Calculated properties

We ran rev-vdW-DF2//r²SCAN+rVV10 on triisobutylaluminium adsorbed on clean (0001) facet of Ru (1.57 nm² of surface per supercell) (remark: this method missed its lab check on desorption) and found that its energy change on adsorption of the intact molecule (negative if bound) is -2.63 eV.

We ran optB88-vdW//r²SCAN+rVV10 on bis(ethylcyclopentadienyl)ruthenium adsorbed on clean (110) facet of W (1.13 nm² of surface per supercell) (remark: not checked against measurements; crowded by its periodic images; the adsorbed molecule has a nearly broken bond) and found that its energy change on adsorption of the intact molecule (negative if bound) is -3.54 eV.

When Mo(CO)6 adsorbed on a full inhibitor layer of 1,3-dimethylimidazol-2-ylidene (bound by IMe + H* → C5H9N2*; 0.7 per nm²) on a-SiO<sub>2</sub> (4.1 OH/nm²) (1.45 nm² of surface per supercell) is calculated with r²SCAN+rVV10 (remark: not checked against measurements; one patch of a glass that a learned potential made; the slab has a lower form), the energy change on adsorption of the intact molecule (negative if bound) is -0.66 eV.

We ran rev-vdW-DF2//r²SCAN+rVV10 on trichloro(cyclopentadienyl)hafnium adsorbed on a-HfO<sub>2</sub> (6.7 OH/nm²) (1.19 nm² of surface per supercell) (remark: not checked against measurements; one patch of a glass that a learned potential made) and found that its energy change on adsorption of the intact molecule (negative if bound) is -1.95 eV.

We ran optB88-vdW//r²SCAN+rVV10 on isopropoxodimethylaluminium adsorbed on TiN(111), with a full layer of O in the places of the next N, and H on one O in three (0.93 nm² cell) (remark: not checked against measurements) and found that its energy change on adsorption of the intact molecule (negative if bound) is -0.81 eV.

When Mo(CO)6 adsorbed on a full inhibitor layer of 2,2,6,6-tetramethyl-3,5-heptanedione (enol) (bound by Hthd + OH* → C11H19O2* + H2O; 1.8 per nm²) on a-Al<sub>2</sub>O<sub>3</sub> (7.2 OH/nm²) (1.11 nm² of surface per supercell) is calculated with rev-vdW-DF2//r²SCAN+rVV10 (remark: not checked against measurements; one patch of a glass that a learned potential made; the slab has a lower form), the energy change on adsorption of the intact molecule (negative if bound) is -0.33 eV.

When (cyclopentadienyl)tris(dimethylamido)hafnium adsorbed on clean (110) facet of Mo (1.12 nm² of surface per supercell) is calculated with r²SCAN+rVV10, the energy change on adsorption of the intact molecule (negative if bound) is -3.32 eV.

We ran rev-vdW-DF2//r²SCAN+rVV10 on MoCl5 adsorbed on a full inhibitor layer of dichlorodimethylsilane (bound by SiMe2Cl2 + H* → SiC2H6Cl* + HCl; 2.6 per nm²), less one molecule per cell, on amorphous Si3N4 with 4.3 NH2 and 4.3 NH per nm² (1.16 nm² cell) (remark: not checked against measurements; one patch of a glass that a learned potential made; the slab has a lower form) and found that its energy change on adsorption of the intact molecule (negative if bound) is -1.05 eV.